Computed values

- SnTa2S6 in P1, chemically ordered, P1: SevenNet-l3i5 (machine-learned potential) (remark: doubtful: it includes the strain energy of another functional's geometry) formation energy from the elements -0.7 eV/atom
- Zn3BeTe3S in R3m: LDA (remark: doubtful: it includes the strain energy of another functional's geometry) formation energy from the elements -0.5 eV/atom
- GaCo2Ge in Fm-3m: BEEF-vdW formation energy from the elements -0.1 eV/atom
- WSi2C3 in Cmc2_1: r²SCAN formation energy from the elements 0.1 eV/atom
- VTaSi in P-62m: LAK (remark: doubtful: it includes the strain energy of another functional's geometry) formation energy from the elements -0.6 eV/atom
- diniobium nitride (Nb2N) in I4_1/amd: r2SCAN+rVV10 formation energy from the elements -1.0 eV/atom [experiment: Nb2N (hexagonal, P63/mmc): formation enthalpy -248.7 kJ/mol]
- Ga4In2P3Sb3 in P3m1: HSE06 (remark: doubtful: it includes the strain energy of another functional's geometry) formation energy from the elements -0.2 eV/atom
- AgInSrSSe2 in Cmcm: PBEsol formation energy from the elements -0.9 eV/atom
- Nb3Ru4C6 in R-3m: SOGGA11 formation energy from the elements -0.3 eV/atom
- Ca2Bi2O7 in C2/m: SevenNet-0 (machine-learned potential) formation energy from the elements -1.6 eV/atom
- Cu6CaGe2 in P4/mmm: BLYP (remark: doubtful: it includes the strain energy of another functional's geometry) formation energy from the elements -0.1 eV/atom
- Cu3Ni3Sc2 in R32: TPSS (remark: doubtful: it includes the strain energy of another functional's geometry) formation energy from the elements -0.3 eV/atom
- CdLuCsSe3 in Cmcm: MACE-MPA-0 (machine-learned potential) formation energy from the elements -1.4 eV/atom
- Sb4Te3 in R-3m: r2SCAN+D4+SOC (remark: doubtful: it includes the strain energy of another functional's geometry) formation energy from the elements -0.1 eV/atom
- NbMo2SiC4 in P3m1, P3m1 order with 30% unlike pairs: HSE06 (remark: doubtful: it includes the strain energy of another functional's geometry) formation energy from the elements 0.3 eV/atom
- Mg3Ba2Sb2O2 in I4/mmm: rMS-RPBEl (remark: doubtful: it includes the strain energy of another functional's geometry) formation energy from the elements -1.5 eV/atom
- Al4Co8WNb3 in Pm-3m: r²SCAN (remark: doubtful: it includes the strain energy of another functional's geometry) formation energy from the elements -0.4 eV/atom
- NbWS4 in P-6m2: rev-vdW-DF2 formation energy from the elements -1.1 eV/atom
- Cu4IrNb in F-43m: r2SCAN+rVV10 formation energy from the elements -0.2 eV/atom
- Cu7Co2 in P-31m: mBEEF (remark: doubtful: it includes the strain energy of another functional's geometry) formation energy from the elements 0.1 eV/atom
- Sn4Ir5Hf in P4/mmm: LDA (remark: doubtful: it includes the strain energy of another functional's geometry) formation energy from the elements -0.1 eV/atom
- Be2Mg3Se2Te3 in Imm2: optPBE-vdW formation energy from the elements -0.8 eV/atom
- V2HfBaO8 in P-3m1: optPBE-vdW formation energy from the elements -3.1 eV/atom
- Nb2V2S5Se3 in Pm, in the ferromagnetic phase: r2SCAN+D3(BJ) (remark: doubtful: it includes the strain energy of another functional's geometry) formation energy from the elements -1.1 eV/atom
- Mo3TaO8 in R-3: r²SCAN formation energy from the elements -2.2 eV/atom
- Cd2Pb6TeSSe6 in I4mm: MS-B86bl (remark: doubtful: it includes the strain energy of another functional's geometry) formation energy from the elements -0.4 eV/atom
- Sn5S2Se2Te in R3m: GAM (remark: doubtful: it relaxed to a cell whose proportions differ from the given one's by over 8%) formation energy from the elements -0.3 eV/atom
- Ta3Nb3W4Mo4 in Amm2, Amm2 order with 67% unlike pairs: PET-OMat-S (machine-learned potential) formation energy from the elements -0.1 eV/atom
- Bi5Ta3In in P6/mmm: PET-OMat-S (machine-learned potential) formation energy from the elements 0.2 eV/atom
- AgI4 in C2/m: SCAN+rVV10 (remark: doubtful: it includes the strain energy of another functional's geometry) formation energy from the elements -0.3 eV/atom
- PtCr8 in I4/mmm: r²SCAN (remark: doubtful: the reference from which the result counts may be unsound) formation energy from the elements 0.3 eV/atom
- Au5Mo in Cmmm: r²SCAN (remark: not the ground state) formation energy from the elements 0.2 eV/atom